First-principles data

| Crystal | Space group | System | Method | Remark | Result |
|---|---|---|---|---|---|
| rhombohedral ZnInGaO₄ (IGZO) | R3m, #160 | Sn_Ga, ordered cell, defect charge +1 | HSE | its small supercell probably lowers the symmetry | Sn–O distance to the 3 nearest O neighbors 1.98 Å; force constant k of the Sn–O stretch (3 nearest O atoms) 13.8 eV/Å²; tin–oxygen separation for the 4th to 5th closest neighbouring oxygen atoms 2.01 Å; bond-stretching force constant k between Sn and its 4th through 5th closest O atoms 11.6 eV/Å² |
| rutile TiO2 with 1 Zr for Ti in 8 formula units | - | (101) film clamped to the lattice of MoO2, space group P1 | HSE06 on r2SCAN+rVV10 geometries | not checked against measurements; for one orientation of the dopants | computed band gap Eg 3.66 eV |
| gaseous TiCp(NH2)⁻ | - | doublet, anion of: amido(cyclopentadienyl)titanium | r2SCAN-D4//ωB97X-D3(BJ) | a ground state's spin is unsure; more diffuse functions might bind the anion more; the ion is at best metastable | electronic energy difference E(quartet) − E(doublet) -0.16 eV |
| AlMe3 adsorbed on α-quartz SiO2(0001) with 9.7 geminal silanols per nm² | - | non-dissociative adsorption, θ = 0.70 nm⁻² | HSE06-D3//r2SCAN+rVV10 | the same calculation in r2SCAN+rVV10 missed its lab check | ΔE_ads relative to ½ Al2(CH3)6(g) -0.48 eV |
| wurtzite Al0.67Sc0.33N with La on 8.33% of the cation sites | - | stress-free, one quasi-random Al28Sc16La4N48 cell, lowest unconstrained path found for polarization reversal in 48 formula units | r2SCAN+rVV10 | - | V‡ per cation site 24.84 Å^3; c/a ratio in the transition-state geometry 1.536; computed band gap Eg (at the transition state) 2.76 eV |
| Al(hfac)I2 adsorbed on Al-terminated θ-CuAl2(001) | - | hfac: hexafluoroacetylacetonate | rev-vdW-DF2 | an adsorbate has partly split; some starts fell apart, so it may be short-lived | ΔE_ZPE,ads -0.05 eV; q_ads (Bader) -2.31 e; ΔWF on adsorption, 1.83 nm² per adsorbate 0.79 eV; harmonic ν_max of the adsorbate 3080 cm⁻¹ |
| a-In–Ga–Zn–O with cation ratio In:Ga:Zn = 1:3:2 | - | O atom (bonded to 1 In and 2 Ga; 3.44 Å from the defect) at interstitial H (charge +1; as a hydroxyl; nearest metals Ga at 2.5 Å, Zn at 2.7 Å, In at 2.8 Å, Ga at 3.4 Å and Ga at 3.4 Å) | r²SCAN | such values missed their lab check; a learned potential made the glass | ¹⁷O quadrupole coupling C_Q (eQV_zz/h) 2.70 MHz; EFG asymmetry parameter η 0.73 |
| a-In–Ga–Zn–O with cation ratio In:Ga:Zn = 3:2:1 | - | In atom (bonded to 5 O; 3.52 Å from the defect) at an O vacancy holding one H (charge +1; as H on metal; the missing O was bonded to 2 In and 2 Ga; nearest metals Ga at 2.1 Å, In at 2.2 Å, In at 2.2 Å, Ga at 2.4 Å and In at 3.5 Å) | LAK on r2SCAN geometries | such values missed their lab check, which had only other elements; a learned potential made the glass | ¹¹⁵In quadrupolar coupling constant C_Q 282 MHz |
| caesium-I | - | r2SCAN-relaxed structure | PBEsol + Boltzmann transport with a constant mean free path | the same calculation in r2SCAN missed its lab check | ordinary Hall coefficient R0 in the weak-field limit at 295 K (negative for electron-like carriers) -7.37 ×10⁻¹⁰ m³/C |
| amorphous In-Ga-Zn oxide (In:Ga:Zn = 4:2:3) | - | O atom (bonded to 3 In at 2.05 to 2.12 Å), defect-free, quenched sample 6 | r²SCAN | such values missed their lab check; a learned potential made the glass | ¹⁷O quadrupole coupling C_Q (eQV_zz/h) 6.24 MHz; EFG asymmetry parameter η 0.54 |
| interstitial Cu at the Σ19 (331)[1-10] symmetric tilt grain boundary in diamond-cubic Si | - | most stable interstitial site, charge 0, one solute atom per 0.97 nm² | r²SCAN | not checked against measurements | segregation energy from interstitial solution in bulk silicon (negative when the solute is bound) -0.32 eV |
| MoO₂/Mo(111) adsorption system | - | - | detailed balance with unit sticking on optB88-vdW//rev-vdW-DF2 | the same calculation in rev-vdW-DF2 missed its lab check on binding energies | log10 k_des(200 °C) in s⁻¹ -57.9; log10 k_des(300 °C) in s⁻¹ -44.6; log10 k_des(400 °C) in s⁻¹ -35.3 |
| ZrO₂ (Pca2₁) doped with C at 6.25% of the cation sublattice | - | zero pressure, one Zr₃₀C₂O₆₄ SQS | r2SCAN+rVV10 | - | tr(ε^S)/3 (static, relative) 23.6; low-frequency dielectric constant along [100], the long axis, at constant strain 20.5; clamped static relative permittivity along b 23.9; static dielectric constant along the polar c axis at fixed strain 26.5 |
| gas-phase reaction Al(C2H5)2(CH3O) → AlH(C2H5)(CH3O) + C2H4 | - | - | rev-vdW-DF2//PBE0-D3(BJ) | the same calculation in ωB97M-V missed its lab check on main-group barriers | activation enthalpy of an individual reaction step at 298 K 127.0 kJ/mol |
| interstitial H in amorphous In-Ga-Zn oxide (In:Ga:Zn = 2:2:1) | - | mean over sites | DD-PBE0 | a learned potential made the glass; not checked against measurements; leaves out levels buried in the valence band, so may be too shallow; some of its traps are shallow in r2SCAN, and may ionise in a larger cell | filled Kohn-Sham defect level relative to the conduction band minimum (charge -1, as a hydroxyl beside two trapped electrons) -1.83 eV |
| B2 CaHg | - | r2SCAN-relaxed structure | r2SCAN + Boltzmann transport with a constant relaxation time | this method missed its lab check on Hall coefficients for a constant mean free path; the mean Hall coefficient's sign depends on the scattering that is assumed | ordinary Hall coefficient R0 in the weak-field limit at 295 K (negative for electron-like carriers) -0.149 ×10⁻¹⁰ m³/C |